Calculated properties

Ru2BC (P-6m2), superlattice, 1/1 stacking
functional: RPA@r2SCAN
formation energy: 0.11 eV/atom

DyCuOSe (P4/nmm)
functional: SevenNet-l3i5 (machine-learned potential)
formation energy: -1.98 eV/atom

SrLaCuSTe2 (Cmcm)
functional: DFT (PBEsol)
formation energy: -1.39 eV/atom

HgSbAs (R3m)
functional: RPA@r2SCAN
remark: doubtful: it includes the strain energy of another functional's geometry
formation energy: 0.09 eV/atom